## fluorinated wurtzite ZnO(10-10) with 11.9 F/nm², top Zn atom (originally bonded to 4 F and 1 O) carrying 1 OCH3 (the surface has 1 F fewer), surface unit cell of 1.34 nm²
r2SCAN+rVV10 results
remark: the surface is metastable, as it has a lower form
Bader charge of the Zn atom: 1.42 e
total Bader charge of the ligands: -0.61 e
outward displacement of the Zn atom: 0.02 Å
length of the Zn atom's shortest bond to the surface: 1.96 Å
number of the Zn atom's remaining bonds to the surface: 4